| Crystal | Symmetry | Functional | Modulus of elasticity in shear [GPa] | Young's modulus E [GPa] | experimental value |
|---|---|---|---|---|---|
| TiO2 | P42/nnm | r2SCAN | 11 | 30 | TiO2 (rutile, P42/mnm): shear modulus 113.6 GPa (298 K), Young's modulus 293 GPa |
| cubic Fe₄Co₃Ni | Im3̄m | r2SCAN | 89 | 231 | - |
| Co2Mn3SiO10(OH)2 | Pm | r2SCAN+rVV10 | 157 | 383 | - |
| cubic BaZrF₆ | Fm3̄m | r2SCAN | 14 | 38 | - |
| MgB2C6 | F222 | r2SCAN | 98 | 244 | - |
| orthorhombic YCo₂Cu₃ | Pmma | r2SCAN | 52 | 137 | - |
| trigonal Ca(ClO₄)₂ | P3̄ | r2SCAN | 7 | 17 | - |
| Sc4TcRuCdAl | P4/mmm | r2SCAN | 46 | 121 | - |
| hexagonal ordered W₀.₅Mo₀.₅N₂ | P6̄m2 | r2SCAN | 229 | 567 | - |
| hexagonal MoAgSbS | P6₃mc | r2SCAN+rVV10 | 30 | 80 | - |
| tetragonal LiMnAs | P4/nmm | r2SCAN+rVV10 | 37 | 88 | - |
| tetragonal GdScV₂Ge₂ | I4mm | r2SCAN | 55 | 136 | - |
| β-FeB | Pnma | r2SCAN | 165 | 402 | Young's modulus 588.4 GPa (orthorhombic) |
| CrHf31N16 | Pm | r2SCAN | 118 | 294 | - |
| tetragonal NaLiS | P4/nmm | r2SCAN+rVV10 | 24 | 60 | - |
| rock-salt TiC | Fm-3m | r2SCAN | 193 | 466 | shear modulus 193 GPa (298 K), Young's modulus 451 GPa (fcc) |